DFT results

formula  case  functional  remark  log10 prefactor (s⁻¹, incl. ZPE term, 900 °C)
vitreous GeO2  reaction Ge-O + NH3 → Ge-NH2 + H-O of one molecule with one Ge-O bond, single 1.77 Å bond picked for low TS energy, attacked Ge 4-fold coordinated by O, leaving O 2-fold coordinated by Ge, bond angle at that O 114°  transition-state theory on r2SCAN+rVV10  not checked against measurements; a learned potential made the glass; no tunnelling or back reaction  13.2